Computed values

chlorinated m-HfO2(-111) with 2.3 terminal Cl and 6.9 bridging Cl per nm², one impact of a neutral 25 eV Ar atom, incident along the normal, aimed at a point 0.1 Å from the middle of the widest gap between the top atoms, on a line that passes 0.14 Å from O 0.6 Å below the top and 1.89 Å from Hf 0.1 Å below the top, slab at 0 K
functional: r2SCAN+rVV10 on r2SCAN geometries
remark: not checked against measurements; one trajectory, not a mean
lasting energy change (of the relaxed slab and whatever left it, at rest, over the untouched slab and the free projectile): 2.32 eV

α-cristobalite SiO2(101) with 2.4 OSiMe3 and 2.4 OH per nm², one impact of a neutral 25 eV Ar atom, incident along the normal, aimed at a point 0.1 Å from the highest Si atom, on a line that passes 0.87 Å from H 2.2 Å above the top and 1.28 Å from C 1.2 Å above the top, slab at 0 K
functional: DFT-r2SCAN
remark: not checked against measurements; a longer run might end differently; one trajectory, not a mean
lasting energy change (of the relaxed slab and whatever left it, at rest, over the untouched slab and the free projectile): 4.12 eV

H/Si(100)-(2×1) (two H per dimer, one on each atom), one impact of a neutral 50 eV Ar atom, incident along the normal, on a line that passes 0.35 Å from H 1.4 Å above the top and 0.28 Å from Si at the top, slab at 0 K
functional: PBEsol on r2SCAN geometries
remark: not checked against measurements; not converged with the k-mesh; one trajectory, not a mean
lasting energy change (of the relaxed slab and whatever left it, at rest, over the untouched slab and the free projectile): 8.52 eV

restructured a-Si3N4 with NH2 and NH, one impact of a neutral 50 eV Ar atom, incident at 55° from the normal, on a line that passes 1.34 Å from H 2.4 Å below the top and 1.36 Å from N 3.0 Å below the top, slab at 0 K
functional: r2SCAN+rVV10 on r2SCAN geometries
remark: not checked against measurements; one trajectory, not a mean; a learned potential made the glass
lasting energy change (of the relaxed slab and whatever left it, at rest, over the untouched slab and the free projectile): 1.92 eV